Formula	Symmetry	Method	Lattice parameter a [angstrom]	Cell length b [angstrom]	Lattice parameter c [angstrom]	Crystal density [g/cm³]	Average nearest-neighbour interatomic distance [angstrom]	Mean interatomic distance between rubidium and its 17 nearest neighbouring atoms [angstrom]
Rb2PdSe2	Immm	HSE06	3.804	7.683	10.21	4.844	2.905	3.909